Computed values

compound, space group, system, functional, remark, result
UPtGa5, "P4/mmm, tetragonal", "aluminum-for-gallium substitution (12-fold site), 5% Al-doped", PBEsol, not the ground state, cell length a 4.296 Å; unit-cell parameter c 6.723 Å; ⟨d⟩ from the doped site to its 12 NNs 2.942 Å; change in average atomic volume 0.021 %
η-Fe5Si3, -, "rhodium-for-silicon substitution, 8.33% Rh-doped", r2SCAN, -, cell length a 6.771 Å; unit-cell parameter c 4.662 Å; ⟨d⟩ from the doped site to its 11 NNs 2.545 Å; change in average atomic volume 2.516 %